α-cristobalite SiO$_2$(101) with a single-silanol density of 4.9 nm⁻², band of the rock of CH3 bonded to Ga (mixed with the motion of the slab's own bonds; 4 modes per cell) at the reacting site after the step O-SiMe3* + GaMe3 → O-GaMe2* + SiMe4 (earlier: SiMe3(NMe2) binds at O-H and loses NMe2 as HNMe2), computational cell 1.6 nm² in area by rev-vdW-DF2 (remark: not checked against measurements; the product may have lower forms; less sure, as it couples to atoms that were held) => infrared intensity (per cell, field normal to the surface) 53 km/mol